Calculated properties

At the DFT-r2SCAN level, a neutral Ni vacancy defect (VNi) (site 3 of 3) in CoPt₃Ni₂ (C2/m) (simulation box of 36 atoms) (remark: doubtful: the cells may be in different spin or electronic states, so their differences needn't come from the stated change) shows a density of states within about 0.4 eV of the Fermi level of 0.905 states/eV per atom and a spin polarisation near the Fermi level of -56.72 %.

At the DFT-r2SCAN level, Sc₄HfTiNb₂Ge₄ (I4̄2m) shows a density of states within about 0.4 eV of the Fermi level of 0.666 states/eV per atom and an energy of mixing from Sc2TiNbGe2 and Sc2HfNbGe2 in the P-4m2 structure of 4.846 meV/atom.

At the r2SCAN+SOC level, a neutral C-on-B antisite in Zr6B2CS3 (P-1) (36-atom cell) shows a density of states within about 0.4 eV of the Fermi level of 0.309 states/eV per atom.

At the DFT-PBEsol level, Sb substituting for Ge (SbGe) in Ti₅Ge₃ (P3̄1m) (substituted fraction x = 1/18) shows a density of states within about 0.4 eV of the Fermi level of 0.762 states/eV per atom.

At the DFT-PBEsol level, HfTiV2O8 (Imm2) shows a density of states within about 0.4 eV of the Fermi level of 0.319 states/eV per atom, a spin polarisation near the Fermi level of 87.29 % and a largest spin moment on one atom of 0.903 μB.

According to HISS, Ag substituting for Ni in YRh2NiB (P2/m) (1 in 6) has a density of states within about 0.4 eV of the Fermi level of 0.209 states/eV per atom.

According to HSE12s, HfZrTi₂N₄ (P4/mmm) has a density of states within about 0.4 eV of the Fermi level of 0.347 states/eV per atom.

According to DFT-r2SCAN, Ru₂Al₁₁Pb (P1) (middle impurity pair) (remark: doubtful: the average over energy may be far from the value at the Fermi level itself, and can even change the other way) has a density of states within about 0.4 eV of the Fermi level of 0.269 states/eV per atom.

At the DFT-r2SCAN level, Mg₄AuSn (R3̄m) shows a density of states within about 0.4 eV of the Fermi level of 0.361 states/eV per atom.

At the HSEsol level, a neutral Sc-on-Pt antisite (11-fold site) in ScPt5P (P4/mmm) (28-atom cell) shows a density of states within about 0.4 eV of the Fermi level of 0.230 states/eV per atom.

According to DFT-HSE06, a neutral Nb vacancy defect (VNb) (site 2 of 2) in TiNb (I4/mmm) (simulation box of 32 atoms) has a density of states within about 0.4 eV of the Fermi level of 1.154 states/eV per atom.

According to optB88-vdW, TiTa₃Co₈ (P4̄m2) has a density of states within about 0.4 eV of the Fermi level of 1.504 states/eV per atom, a spin polarisation near the Fermi level of -11.51 % and a largest spin moment on one atom of 0.392 μB.

At the MS-B86bl level, TiW₂Mo₄Al (R3̄m) shows a density of states within about 0.4 eV of the Fermi level of 0.787 states/eV per atom.

According to HSEsol+SOC, Re substituting for Si (ReSi) (next to 6 Co and 3 Ti) in TiCoSi (P31m) (substituted fraction x = 1/9) has a density of states within about 0.4 eV of the Fermi level of 0.432 states/eV per atom.

At the TM level, PtTe (R-3m) shows a density of states within about 0.4 eV of the Fermi level of 0.449 states/eV per atom.

At the DFT-PBEsol level, Sb substituting for Si (SbSi) in La₄SiAs₂Se (P2/m) (substituted fraction x = 1/4) (remark: doubtful: the average over energy may be far from the value at the Fermi level itself, and can even change the other way) shows a density of states within about 0.4 eV of the Fermi level of 0.285 states/eV per atom.